| compound | symmetry | case | functional | calculated smallest direct gap [eV] | measured |
|---|---|---|---|---|---|
| wurtzite InN | P63mc | +0.8% uniaxial strain along [0001] | HSEsol | 0.644 | unstrained InN (P63mc): band gap = 0.7 eV (approximate) |
| geikielite (MgTiO3) | R-3 | -1% uniaxial strain along [11-20] | DFT-PBE | 3.616 | unstrained MgTiO3 (geikielite, R-3): band gap = 3.7 eV |
| MoSSe | - | sheet | HSE06@PBE | 1.996 | - |
| monoclinic Sb4Se3Te3 | Pm, no. 6 | -3% uniaxial deformation along [100], cell otherwise fixed | PBEsol0 | 1.444 | - |